DFT results

formula  symmetry  system  theory  result  expt.
ordered CdSnAs₀.₅P₁.₅  Fmm2, no. 42  -  SevenNet-0 (machine-learned potential)  speed of sound (shear waves, polycrystal) 1.899 km/s; elastic Debye temperature θD 212.2 K  -
intermetallic Ag₂Al  C2/c, no. 15  -  r2SCAN+D3(BJ)  N(E) within ~0.2 eV of EF 0.294 states/eV per atom  -
anticotunnite Mg₂Si  -  germanium substitutional on silicon, 1-in-16 replacement  PET-OMAD-S (machine-learned potential)  substitutional energy -0.4 eV  -
intermetallic Ni₃AlAg₂Cu₉  Cm, no. 8  -  EAM (force field)  incompressibility 111 GPa  -
Rb2IrF6  Fm-3m  -  DFT (r2SCAN)  lattice parameter along the a axis 8.551 Å  -
intermetallic PdCu₂Al  F4̄3m, no. 216  (110) slab, t_film = 8.3 Å  DFT (r2SCAN)  surface energy γ 1.5 J/m^2  -
intermetallic TiAu₈  I4/mmm, no. 139  palladium substitutional on gold (next to 11 Au and 1 Ti), 1-in-24 replacement  hybrid DFT (HSE06)  N(E) within ~0.4 eV of EF 0.509 states/eV per atom  -
alpha-cristobalite SiO2  P41212  (001) surface, 7.0 Å film  BKS (force field)  surface energy γ 3.1 J/m^2  SiO2 (phase not stated): mean surface energy 0.287 J/m² (surface free energy in vacuo)
Zr6TiBi2  P-62m  Hf substituting for Zr (14-fold site), 8.33% Hf  DFT (r2SCAN)  N(E) within ~0.4 eV of EF 0.733 states/eV per atom  -
strontium gallium silicide SrGaSi  I4₁md, no. 109  -  DFT (r2SCAN)  lattice parameter along the a axis 4.393 Å; c 14.66 Å  -
AlCdSbSe  R3m, no. 160  (112̄0) slab, t_film = 19.5 Å  DFT (r2SCAN)  calculated bandgap 1.3 eV  -
As₃In₅NSb  R3m, no. 160  -  DFT (r2SCAN)  N(E) within ~0.4 eV of EF 0.079 states/eV per atom  -